{"formula": "In dangling bond (backed by two As and one O) with Si in place of the In near the interface of HfO2 on In-terminated InAs(001)", "case": "0.2 Å into the InAs from interface 1, its upper cation-terminated (001) face against HfO2", "xc": "TASK", "remark": "one site in one model; one charge is only metastable; the same calculation in HSE06 missed its lab check", "Et − Ev (+1/0), InAs [eV]": 1.07}